We ran RPBE on a (111)-oriented surface of ZrZnAl₂ (space group P4/mmm, #123) (remark: on (111), C next to Al, O to Al and Zr) and found that its energy of CO2's fragments side by side in RPBE is -0.90 eV.
When a (102)-oriented surface of Mg₃ZnGa₈Sn₄N₁₆ (space group I4̄m2, #119) is calculated with r2SCAN (remark: may be polar), the surface energy is 2.39 J/m².
When ZrCu₄Ag (space group F4̄3m, #216) is calculated with PBEsol, the density is 9.20 g/cm³, the energy above competing phases is -39 meV/atom and the states at Fermi level is 0.67 per eV per atom.
We ran r2SCAN on Er₂CoAl₄Ge₂ (space group I4/mmm, #139) and found that its formation energy is -0.68 eV per atom.